PET-OMat-S (machine-learned potential) run on CuCo2CrO4 [C2/m], +0.8% biaxial strain in the (001) plane finished: energy relative to the unstrained cell = 1.122 meV/atom, mean in-plane stress, positive in tension = 2.260 GPa
GFN1-xTB (tight binding) run on ordered In0.5Ga0.25Al0.25N [Imm2], biaxially strained by +2% in the (001) plane, cell otherwise fixed finished: energy relative to the unstrained cell = 5.958 meV/atom, mean in-plane stress, positive in tension = 3.019 GPa
PBEsol run on Pt3HgIn2 [P4/mmm], +1.5% (001) biaxial strain (remark: doubtful) finished: energy relative to the unstrained cell = 1.759 meV/atom
PET-MAD-S 1.6 (machine-learned potential) run on WMo2ReS8, 2D slab, uniaxially strained by +2% along a shortest lattice vector finished: energy relative to the unstrained cell = 4.217 meV/atom, uniaxial stress, positive in tension = 2.238 N/m
r2SCAN run on Hg3WN4 [I-42m], uniaxial strain ε = -1% along [001] finished: energy relative to the unstrained cell = 0.321 meV/atom, uniaxial stress, positive in tension = -0.596 GPa
r2SCAN run on Ba2TlNbO6 [R-3], uniaxial strain ε = +1.6% along [0001] finished: energy relative to the unstrained cell = 1.874 meV/atom, uniaxial stress, positive in tension = 2.514 GPa
SevenNet-l3i5 (machine-learned potential) run on Mg6Te5Se [C2/m], uniaxial strain ε = -3.6% along [010] finished: energy relative to the unstrained cell = 7.394 meV/atom, uniaxial stress, positive in tension = -2.579 GPa
PET-OMAD-S+D3(BJ) (machine-learned potential) run on In5AlAs2P4 [P1], biaxially strained by +1% in the (010) plane, cell otherwise fixed finished: energy relative to the unstrained cell = 2.307 meV/atom, mean in-plane stress, positive in tension = 1.467 GPa
PET-OMAD-S (machine-learned potential) run on V4RhPt [F-43m], +3.6% biaxial strain in the (001) plane finished: energy relative to the unstrained cell = 30.97 meV/atom, mean in-plane stress, positive in tension = 9.959 GPa
PET-MAD-S 1.6 (machine-learned potential) run on Mo4W5 [C2/m], -1% (001) biaxial strain finished: energy relative to the unstrained cell = 4.043 meV/atom, mean in-plane stress, positive in tension = -4.090 GPa
PET-MAD-S 1.6 (machine-learned potential) run on HfNb2MoC4 [C2/m], under uniaxial strain of +1.5% in the [001] direction, other dimensions fixed finished: energy relative to the unstrained cell = 3.461 meV/atom, uniaxial stress, positive in tension = 6.438 GPa
PET-OMat-S (machine-learned potential) run on LiMgCu12Al2 [Imm2], -0.8% (010) biaxial strain finished: energy relative to the unstrained cell = 1.138 meV/atom, mean in-plane stress, positive in tension = -1.872 GPa